First-principles data

| crystal | space group | system | theory | remark | maximum local spin moment [Bohr magnetons] |
|---|---|---|---|---|---|
| (11-20)-oriented Fe<sub>2</sub>Co surface | P-6m2 | slab thickness = 3.6 Å | DFT (PBEsol) | - | 2.905 |
| Mo<sub>4</sub>AlS<sub>8</sub> | F-43m | - | HSE06 hybrid DFT | - | 0.199 |
| TaMn<sub>4</sub>Zn | F-43m | - | r2SCAN meta-GGA | doubtful | 1.020 |
| orthorhombic CuGeO<sub>3</sub> | Pmma | sheet, 1L | rVV10 | not the ground state | 0.623 |
| HfVSnS<sub>6</sub> | Cm | sheet, 1L | rVV10 | - | 0.967 |
| K2CrOF5 | C2/c | - | DFT (PBEsol) | - | 0.836 |
| CoSb<sub>2</sub>O<sub>3</sub>Br<sub>2</sub> | P-1 | sheet, 1L | LDA+U | not the ground state | 2.571 |
| orthorhombic SrCuO<sub>2</sub> | - | Mn-on-Cu substitution, 1 of 8 replaced | HSE03 | - | 3.346 |
| NiSeO<sub>4</sub> | Cmcm | - | r2SCAN meta-GGA | - | 1.705 |
| Ga8Se3S5 | P1 | neutral Ga vacancy (site 1 of 8), 32-atom cell | PBEsol+D3 | - | 0.128 |
| La<sub>2</sub>Cu<sub>2</sub>O<sub>5</sub> | Pbam | Gd-on-La substitution, 1 of 8 replaced | HSE12s | - | 6.962 |
| CeAgGe | - | (11-20) film, ≈9 Å thick, Ce → Nd substitution at the outermost Ce sites | DFT (PBEsol) | - | 3.384 |
| PuBr<sub>3</sub> | Cmcm | - | rMS-RPBEl | - | 5.098 |
| VPt3S8 | P-3m1 | - | HSEsol | - | 1.242 |
| NiGaO3 | - | (001) film, about 9 Å thick ({0001} on the underlying hexagonal axes), with Al for the outermost Ga | DFT (PBEsol) | - | 1.397 |
| Li<sub>4</sub>IrO<sub>4</sub> | I4/m | - | TASK | not the ground state | 1.900 |